Simulation summary

With N12, we obtain for SnZnHg2S4 (P-42m) a formation energy of -0.2 eV/atom.
Calculations on FeIr2Pt intermetallic (#119) with r²SCAN yield a density of states within about 0.2 eV of the Fermi level of 0.671 states/eV per atom, a mean Fermi velocity of 3.469 10⁵ m/s, a spin polarisation near the Fermi level of -12.78 % and a largest spin moment on one atom of 3.222 μB.
With M05, we obtain for a substitutional Bi impurity at the Zr site (Bi_Zr) in zirconium sulfide ZrS3 (#11) (1-in-8 replacement) a calculated widest gap near the Fermi level of 1.702 eV, a calculated gap between filled and empty levels of 0.753 eV, a net spin moment of the cell of 1 μB and a largest spin moment on one atom of 0.152 μB. In experiments on undoped ZrS3 (monoclinic, P21/m), the optical gap is 2.17 eV (single crystal, optical transmission).
Calculations on a (100)-oriented MoCs2OF5 surface (#107) (9.7 Å slab) with GGA-PBEsol yield a largest spin moment on one atom of 0.504 μB.
Calculations on a substitutional Co impurity at the Ni site (Co_Ni) in marcasite-type NiSe2 (1-in-8 replacement) with r²SCAN yield a substitution energy of 0.0 eV.
With GGA-PBEsol, we obtain for Fe2O3 (R-3c) a lattice constant a of 4.698 Å and a lattice constant c of 13.19 Å.
With GGA-PBEsol, we obtain for a substitutional Au impurity at the Fe site (Au_Fe) in FeCo2Ga intermetallic (#225) (1-in-8 replacement) a density of states within about 0.4 eV of the Fermi level of 0.560 states/eV per atom, a spin polarisation near the Fermi level of -20.35 % and a largest spin moment on one atom of 2.778 μB.
Calculations on a neutral Mo vacancy (V_Mo) (site 1 of 2) in zirconium tungsten molybdenum sulfide ZrWMo2S8 (#156) (36-atom cell, chemical potentials of the pure elements) with PET-OMAD-S (machine-learned potential) (remark: doubtful: it includes the strain energy of another functional's geometry) yield a formation energy of 6.3 eV.